Ag12ZnAl6 (R-3)
functional: r²SCAN
R(450 nm): 69 %
R(550 nm): 72 %
R(633 nm): 74 %
R(650 nm): 74 %

tetragonal AuSrGe3 (I4mm, No. 107)
functional: r²SCAN
R(450 nm): 54 %
R(550 nm): 53 %
R(633 nm): 54 %
R(650 nm): 55 %

monoclinic Sn2Au2Ba3 (C2/m, No. 12)
functional: r²SCAN
R(450 nm): 38 %
R(550 nm): 43 %
R(633 nm): 43 %
R(650 nm): 43 %

orthorhombic Ga2Ca3GeSi (Imm2, No. 44)
functional: r²SCAN
R(450 nm): 46 %
R(550 nm): 43 %
R(633 nm): 40 %
R(650 nm): 40 %

V5Cr4Mn (P4/mmm)
functional: r²SCAN
R(450 nm): 57 %
R(550 nm): 53 %
R(633 nm): 51 %
R(650 nm): 51 %

tetragonal InZnAg2 (P4/mmm, No. 123)
functional: r²SCAN
R(450 nm): 81 %
R(550 nm): 81 %
R(633 nm): 79 %
R(650 nm): 79 %

Ni9InSb2 (P4/mmm)
functional: r²SCAN
R(450 nm): 49 %
R(550 nm): 62 %
R(633 nm): 68 %
R(650 nm): 69 %

monoclinic CuPd3Sb (P21/m, No. 11)
functional: r²SCAN
R(450 nm): 50 %
R(550 nm): 57 %
R(633 nm): 60 %
R(650 nm): 61 %

cubic Rh4MgY (F-43m, No. 216)
functional: r²SCAN
R(450 nm): 66 %
R(550 nm): 65 %
R(633 nm): 68 %
R(650 nm): 68 %

orthorhombic Zn2AuAgBa (Imm2, No. 44)
functional: r²SCAN
R(450 nm): 64 %
R(550 nm): 62 %
R(633 nm): 71 %
R(650 nm): 72 %

TiRh2Zn (P4/mmm)
functional: r²SCAN
R(450 nm): 49 %
R(550 nm): 50 %
R(633 nm): 54 %
R(650 nm): 54 %

rhombohedral germanium arsenide (GeAs) (R3m, No. 160)
functional: r²SCAN+rVV10
R(450 nm): 47 %
R(550 nm): 41 %
R(633 nm): 38 %
R(650 nm): 38 %